1. α-cristobalite SiO$_2$(101) slab bearing 4.9 single silanols (≡Si-OH) per square nanometer of surface, band of the bend of OH bonded to Si (mixed with the Si-O stretch of OH bonded to Si; motion of the slab's own bonds; 2 modes per cell) at the reacting site before the step O-H* + HfCp2Me2 → O-Hf(C5H5)2Me* + CH4, computational cell 1.6 nm² in area: PBEsol (remark: such values missed their lab check in r2SCAN+rVV10) intensity-weighted centroid of the harmonic frequencies 991 cm⁻¹